Lu₂GaSi₂ in Immm / r²SCAN / average DOS within approximately ±0.2 eV of the Fermi level: 0.384 states/eV per atom
Fe₅PtPdNi₃ in Amm2 / r²SCAN / average DOS within approximately ±0.2 eV of the Fermi level: 0.594 states/eV per atom / electron spin polarization in an energy window around EF: -56.23 % / largest on-site spin moment: 3.128 μ_B
Ta2GaSe2 in R-3m, +0.75% biaxial strain in the (0001) plane / DFT-LDA / average DOS within approximately ±0.2 eV of the Fermi level: 0.448 states/eV per atom
MoSnS2Se2 in C2/m / DFT-LDA / average DOS within approximately ±0.2 eV of the Fermi level: 0.498 states/eV per atom
USiS in P4/nmm, under biaxial strain of +2.4% in the (001) plane / r²SCAN / average DOS within approximately ±0.2 eV of the Fermi level: 0.970 states/eV per atom / electron spin polarization in an energy window around EF: 81.85 % / largest on-site spin moment: 2.232 μ_B
TiVFeCo in F4̄3m, under biaxial strain of +1.6% in the (001) plane / TPSS / average DOS within approximately ±0.2 eV of the Fermi level: 0.902 states/eV per atom / mean Fermi velocity ⟨vF⟩: 2.236 10⁵ m/s / electron spin polarization in an energy window around EF: 64.86 % / largest on-site spin moment: 1.175 μ_B
AcFeO6Cl in P312 / r²SCAN (remark: doubtful: the average over energy may be far from the value at the Fermi level itself, and can even change the other way) / average DOS within approximately ±0.2 eV of the Fermi level: 0.251 states/eV per atom
La₂PdP₂ in P6₃/mmc, under 1.5 GPa pressure / WC / average DOS within approximately ±0.2 eV of the Fermi level: 0.283 states/eV per atom